DFT-LDA run on WMo in Cmmm finished: longest distance from Mo to its first shell of neighbours = 2.713 Å
DFT (PBE) run on WMoGeSi3 in No. 38 finished: longest distance from Mo to its first shell of neighbours = 2.666 Å
DFT (PBE) run on MoNbAl4 in P2, at 10 GPa finished: longest distance from Mo to its first shell of neighbours = 3.092 Å, change in volume = -6.515 %